First-principles data

Sr4BeAl7O3(BO3)8F (#146) was studied in HSE06, where its computed band gap equals 6.4 eV. Sc2Si2O7 (scandium disilicate) (#14) was studied in r2SCAN+rVV10, where its density equals 3.45 g/cm³, its energy above competing phases equals -32 meV/atom and its cohesive energy equals 6.94 eV/atom. As measured, Sc2Si2O7 (thortveitite, C2/m) has a density of 3.3 g/cm³. Within HSE06, Ge2O3F2 (#15) is found to have a computed least direct gap of 3.70 eV and a computed band gap with spin-orbit coupling of 3.69 eV. Hf4CN3 (#164) was studied in r2SCAN, where its computed band gap equals 0.0 eV. Within anisotropic Eliashberg theory in r2SCAN, MgCoB4 (#65) (spin-orbit: if heavy) is found to have a superconducting temperature by anisotropic Eliashberg theory in r2SCAN, with any correction for spin-orbit coupling of 0.0 K. Within r2SCAN+rVV10, Sc27Os9C34 (#8) is found to have a density of 6.72 g/cm³, an energy above competing phases of 32 meV/atom, a cohesive energy of 7.02 eV/atom and a states at Fermi level of 0.25 per eV per atom. CuTa4Se8 (#216) was studied in r2SCAN+rVV10, where its magnetic moment equals 0.1 μB per atom. Mg2Ti3O8 (Pmn21) was studied in r2SCANh, where its computed band gap equals 4.1 eV. Within r2SCAN, Sc3Cu3Sb4 (#220) is found to have a static dielectric constant of 44. Within r2SCAN+rVV10, Ag2HgZn2 (#127) is found to have a density of 10.84 g/cm³, an energy above competing phases of 75 meV/atom, a cohesive energy of 2.06 eV/atom and a states at Fermi level of 0.18 per eV per atom. Al4Zr3O12 (#125) (temperature: 300) was studied in r2SCAN, where its lattice thermal conductivity in its best direction at 300 K by the Boltzmann equation in r2SCAN equals 7.26 W/(m K), its mean lattice thermal conductivity with one isotope of each element at 300 K by the Boltzmann equation in r2SCAN equals 7.34 W/(m K), its share of the heat-carrying phonons' scattering that is by four-phonon collisions at 300 K by the Boltzmann equation in r2SCAN equals 3.4 %, its free path beyond which half of the heat is carried at 300 K by the Boltzmann equation in r2SCAN equals 79.8 nm, its lattice thermal conductivity along a at 300 K by the Boltzmann equation in r2SCAN equals 7.26 W/(m K) and its lattice thermal conductivity along b at 300 K by the Boltzmann equation in r2SCAN equals 7.26 W/(m K). Within r2SCAN, Zr4Mo (#2) is found to have a shear modulus of 32 GPa and a Young's modulus of 86 GPa. Within r2SCAN, Co5Si9P (#160) is found to have a magnetic moment of 0.0 μB per atom. Within HSE06, Cs2Cd2InAlTe6 (#15) is found to have a formation energy of -0.8 eV per atom. Rb4Pt (#63) was studied in r2SCAN+rVV10, where its bulk modulus equals 5 GPa. CuPt-ordered InGaP2 (#160) was studied in an optimally tuned hybrid (PBE-based, with a spin-orbit correction), where its computed excess of the least direct gap over the band gap, by the optimally tuned hybrid equals 0.00 eV.